Simulation summary

We ran r2SCAN on an In atom (with a share of the trapped electrons; neighbours O at 2.10, 2.16, 2.25 and 2.26 Å; nearest metal Ga at 2.63 Å; 1.86 Å from the defect) at an O vacancy (charge 0; the missing O was bonded to 2 In and 1 Ga; nearest metals Ga at 1.7 Å, In at 1.9 Å, In at 2.7 Å, In at 3.5 Å and In at 3.6 Å) in glassy InGaZnO4 (remark: such values missed their lab check, which had only other elements; a learned potential made the glass) and found that its ¹¹⁵In NMR quadrupolar coupling parameter C_Q is -240 MHz and its electric field gradient asymmetry parameter is 0.60.